First-principles data

1. Mo₃Al₈ (C2/m, No. 12), Mo_Al, mult. 4, site sym. m, lowest such form obtained, beta = 101°: PBEsol + dilute-defect thermodynamics (remark: not checked against measurements) Arrhenius formation energy at 300 °C at exact stoichiometry 1.70 eV, effective defect formation energy E_f,eff from the local Arrhenius slope of concentration at 300 °C, off-stoichiometric with 0.2 at.% excess Al 3.53 eV, effective defect formation energy E_f,eff from the local Arrhenius slope of concentration at 300 °C, off-stoichiometric with 0.2 at.% excess Mo 0.00 eV